[Pd(C₂H₇NO)₂]2+ (solvent: water), square planar, singlet, ligand bound by 2 alcohol OH and 2 amine N, protonated at coordinated alcohol O ×2; ligand, in any protonation state: ethanolamine / B3LYP-D4/C-PCM with 12 explicit outer waters / d_av(Pd–N_amine) 2.018 Å / mean bond length from Pd to the ligand's alcohol OH 2.091 Å / number of hydrogen bonds accepted from the solute by outer-shell water molecules 6 / number of hydrogen bonds accepted from outer-sphere water molecules 1